Simulation summary

formula; space group; system; functional; remark; result
Hf-W-Pd compound Hf₂WPd; Cmmm; -; WC; -; DOS within ~0.4 eV of E_F 0.697 states/eV per atom
Ti-Ni compound TiNi₄; I4/m; -; r²SCAN+rVV10; -; DOS within ~0.4 eV of E_F 1.196 states/eV per atom
Mo-Ir-Pt compound Mo₆IrPt; Pm3̄; -; r²SCAN+rVV10; -; DOS within ~0.4 eV of E_F 1.064 states/eV per atom
Al₅InAs₆ (aluminum indium arsenide); P3̄1m; uniaxial strain ∥ [11̄00]: -2%; DFT (PBEsol); -; "DOS within ~0.4 eV of E_F 0.305 states/eV per atom; strain-induced change in total energy 1.482 meV per atom; tension-positive uniaxial stress -1.382 GPa"
Hf₂ZrCo₃Ni₃Ga₃; Imm2; -; DFT (PBEsol); -; "DOS within ~0.4 eV of E_F 0.812 states/eV per atom; spin polarisation near the Fermi level -2.58 %; largest local spin magnetic moment μ_spin 0.177 μB; ΔE_mix vs. F4̄3m HfCoNiGa and F4̄3m ZrCoNiGa 0.124 meV per atom"
CdCoCu₄O₆ (cadmium cobalt copper oxide); Pmm2; -; PBEsol+SOC; not the ground state; "DOS within ~0.4 eV of E_F 0.497 states/eV per atom; largest local spin magnetic moment μ_spin 2.407 μB; maximum absolute local orbital moment 0.153 μB"
MoS₃ (molybdenum sulfide); Imma; -; r²SCAN+SOC; -; DOS within ~0.4 eV of E_F 0.631 states/eV per atom
ordered Al₀.₂₅In₀.₇₅; P6₃/mmc; -; DFT (PBEsol); -; "DOS within ~0.4 eV of E_F 0.464 states/eV per atom; max. Γ phonon freq. (computed cell) 154.0 cm^-1"
Ta-Mo compound TaMo₄; P1̄; -; DFT (PBEsol); -; DOS within ~0.4 eV of E_F 0.508 states/eV per atom
HfZrTiN₃ (hafnium zirconium titanium nitride); P3̄m1; -; r2SCAN meta-GGA; -; DOS within ~0.4 eV of E_F 0.338 states/eV per atom
La-Pt-Zn compound LaPt₂Zn₂; Fmmm; -; optPBE-vdW; -; DOS within ~0.4 eV of E_F 0.471 states/eV per atom
ZrV2N3; R32; -; r²SCAN+D3(BJ)-ATM; -; DOS within ~0.4 eV of E_F 0.453 states/eV per atom